Calculated properties

## GaZnAgIr (F-43m, cubic)
SCAN+rVV10 results
heat of formation: -0.13 eV per atom

## Au3RhTiHf (P4mm, tetragonal)
SCAN results
reflectance R at λ = 589 nm: 50.59 %
refractive index n (λ = 589 nm): 4.213
extinction coefficient at 589 nm: 2.633
refractive index n (λ = 193 nm): 1.555
extinction coefficient at 193 nm: 2.328